DFT results

[transition-state theory with Eckart tunneling on PBE0-D3(BJ)//ωB97X-D3(BJ)] gas-phase reaction MoO₂BrF + HF → MoO₂F₂ + HBr (remark: the same calculation in ωB97M-V missed its lab check on rates): log10 of the rate constant in cm³ molecule⁻¹ s⁻¹ (100 °C, high-pressure limit) = -19.5, log10 of the rate constant in cm³ molecule⁻¹ s⁻¹ (200 °C, high-pressure limit) = -18.1, log10 of the rate constant in cm³ molecule⁻¹ s⁻¹ (300 °C, high-pressure limit) = -17.2, log10 of the rate constant in cm³ molecule⁻¹ s⁻¹ (400 °C, high-pressure limit) = -16.6
[GGA-PBEsol] one adsorbed Co atom on a (0001)-oriented Ru substrate compressed by 1.5% along both in-plane directions (remark: not checked against measurements): hopping diffusion barrier in the easiest direction = 0.288 eV